compound	system	functional	remark	bond length Ir-H [Å]	shortest bond length Ir-Ir [Å]	longest bond length Ir-Ir [Å]
clean Ir(111)	surface Ir atom (bonded to H and 9 Ir; level with the adsorbate-free surface's top heavy atom; one of 2 alike) beside reacted SiH(NMe2)3 (split into C6H18N3Si (on Ir) and H (on Ir)), coverage 0.98 per nm²	r2SCAN+rVV10	other products may be lower	1.88	2.65	2.78